DFT results

Ta10Nb, (001) film, about 7 Å thick ({510} on the underlying cubic axes), with W for the outermost Ta by vdW-DF3-opt1 -> mean density of states in a window of roughly ±0.2 eV centred on E_F 0.992 states/eV per atom
1T-tantalum(IV) sulfide, iodine-for-sulfur substitution, 12.5% I by HSEsol+SOC -> mean density of states in a window of roughly ±0.4 eV centred on E_F 0.343 states/eV per atom
Ba3Au2Ge4 (C2/m) by r²SCAN -> shortest interatomic distance 2.496 Å
TlFeBr3 (Pnma), (001) surface, 7.5 Å film by r²SCAN -> E_vac − E_CBM 3.8 eV
211 MAX phase Ta₂AlC, silver-for-tantalum substitution, 1 in 16 by vdW-DF-cx (remark: doubtful: it includes the strain energy of another functional's geometry) -> substitution energy E_sub 3.3 eV
CuCdAlS₃ (Cm, No. 8) by PET-OMAD-S (machine-learned potential) -> E_f -0.7 eV atom⁻¹
In2ZrF6 (C2/m), (010) surface, 11.6 Å film by HSE12s -> theoretical minimum direct band gap 3.993 eV
Hf₃AuCu₂Zn₃ (P6̄2m, No. 189), (101̄0) surface, 12.0 Å film by HSE -> electron work function 3.9 eV
YIrZn (Cmcm, No. 63), (100) surface, 8.3 Å film by HSEsol -> theoretical band-gap energy 0.0 eV
Mg₂Au₂Ag₃ (C2/m, No. 12), (001) surface, 12.9 Å film by GGA-PBEsol -> surface energy γ 1.2 J/m^2
wurtzite magnesium selenide, sulfur-for-selenium substitution, 6.25% S by HSE -> theoretical largest E_g near the Fermi energy 3.651 eV, theoretical highest occupied to lowest unoccupied eigenvalue gap 3.651 eV [experimental value: undoped MgSe (zinc blende, F-43m): band gap 4.05 eV (300 K)]
MgMnSn (P4/nmm, No. 129), lead-for-tin substitution, 1 in 8 by r2SCAN+rVV10 -> mean density of states in a window of roughly ±0.4 eV centred on E_F 0.433 states/eV per atom, degree of spin polarisation around E_F -29.60 %, total magnetic moment per cell 30.89 μ_B, maximum local spin moment 4.067 μ_B